Crystal, Space group, Theory, Total spin magnetization with SOC [μB per formula unit]
Ba4P4Ta, P42/nmc, r²SCAN+rVV10, 0.93
AlS8W4, F-43m, r²SCAN, 0.21
Sr10Bi3Sb3, P-62m, r²SCAN+rVV10, 1.91
Bi3Cu2O14Sb3, R-3m, r²SCAN, 1.99
Np3O12Rb2Zn, C2/m, r²SCAN+U, 0.95
La6Pt4Sn, Cmcm, r²SCAN, 0.46
La5CuPb3, P63/mcm, r²SCAN, 1.87
B4O12PbSc3, R32, r²SCAN, 0.75
AgLa3Pt, C2/m, r²SCAN, 0.18
Br7IMn3, Cm, r²SCAN+U+rVV10, 13.03
Bi2In3O8, C2/m, r²SCAN, 0.65
Ni2SnY5, I4/mcm, r²SCAN, 0.40
Br7FTl3, Cm, r²SCAN+rVV10, 0.90
Co2O6PaRb2, Cm, r²SCAN+U, 0.99
AgBi2O6Pd, R3, r²SCAN, 0.94
La8SiSn2, C2/m, r²SCAN, 1.04
BaPa4O10, I4/mmm, r²SCAN, 1.16
LaSbY, I4/mmm, r²SCAN+rVV10, 0.39
Mn3Sn, Fm-3m, r²SCAN, 3.38
Np3P4Rh4, Immm, r²SCAN, 3.58
Bi5S8, F-43m, r²SCAN+rVV10, 0.94
IrLa4Si3, Pmm2, r²SCAN, 1.06
AsPtRb2, Cmcm, r²SCAN+rVV10, 0.46
RhSb2Y6, P-62m, r²SCAN+rVV10, 3.46